Calculated properties

Task: estimate the DFT-r2SCAN result for the (111) facet of Na₂MnTiS₄ (space group P2/m).
Answer: workfunction 4.36 eV

Q: What does DFT-r2SCAN give for the (20-25) facet of Ca₂Al₃Si (space group R-3m)?
A: The workfunction is 3.24 eV.

Q: What does DFT-r2SCAN give for the (1-10) facet of Hf₃Ni₇ (space group P-1) (spin polarisation off)?
A: The workfunction is 4.29 eV.

Task: estimate the DFT-r2SCAN result for the (101) surface of Ti5Co (space group Cmcm) (no spin).
Answer: workfunction 4.12 eV

Task: estimate the DFT-r2SCAN result for the (201) facet of ordered ScTe₀.₇₅Se₀.₂₅ (space group Cmmm).
Answer: workfunction 3.05 eV

Task: estimate the DFT-r2SCAN result for the (100) facet of NbNi₁₅Sb₄ (space group C2/m) (spin polarisation off).
Answer: workfunction 4.71 eV

Task: estimate the DFT-r2SCAN result for the (041) facet of ScMn₂B (space group Cmcm).
Answer: workfunction 3.57 eV

Q: What does DFT-r2SCAN give for the (411) facet of IrAg₈ (space group I4/mmm)?
A: The workfunction is 4.38 eV.

Task: estimate the DFT-r2SCAN result for the (01-12) surface of Co3Ni2 (space group R-3m).
Answer: workfunction 4.80 eV

Task: estimate the DFT-r2SCAN result for the (110) surface of ScAu2 (space group I4/mmm).
Answer: workfunction 4.25 eV

Task: estimate the DFT-r2SCAN result for the (110) facet of A15 V₃Ir.
Answer: workfunction 4.13 eV

Q: What does r²SCAN+rVV10 give for the (001) surface of PtO (space group P42/mmc)?
A: The workfunction is 5.76 eV.

Q: What does DFT-r2SCAN give for the (013) facet of Zr₂Co₂Zn (space group Immm)?
A: The workfunction is 3.82 eV.

Task: estimate the DFT-r2SCAN result for the (0001) facet of Fe₆Ga (space group R-3m).
Answer: workfunction 4.44 eV

Task: estimate the DFT-r2SCAN result for the (111) surface of Nb5Ge3 (space group I4/mcm).
Answer: workfunction 4.18 eV

Task: estimate the DFT-r2SCAN result for the (11-20) facet of Hf₅CuBi₃ (space group P6₃/mcm).
Answer: workfunction 4.02 eV

Task: estimate the DFT-r2SCAN result for the (001) surface of Sc5Co (space group C2/m).
Answer: workfunction 3.26 eV

Task: estimate the DFT-r2SCAN result for the (010) surface of CaNiGa2 (space group Cmcm) (no spin).
Answer: workfunction 2.40 eV

Q: What does r²SCAN+rVV10 give for the (111) facet of ErPbH (space group P4/nmm)?
A: The workfunction is 3.00 eV.

Task: estimate the DFT-r2SCAN result for the (201) facet of BaPtGe (space group P2₁3).
Answer: workfunction 3.08 eV

Q: What does DFT-r2SCAN give for the (21-1) facet of ReRh₂Pt₂ (space group C2/m)?
A: The workfunction is 5.29 eV.

Task: estimate the DFT-r2SCAN result for the (110) facet of Pr₁₂Ni₆Tl (space group Im-3) (spin polarisation off).
Answer: workfunction 3.19 eV

Task: estimate the DFT-r2SCAN result for the (112) facet of ZrRuZn₄ (space group Cmcm).
Answer: workfunction 4.34 eV

Task: estimate the DFT-r2SCAN result for the (40-1) facet of Fe₇Ni₃ (space group C2/m).
Answer: workfunction 4.40 eV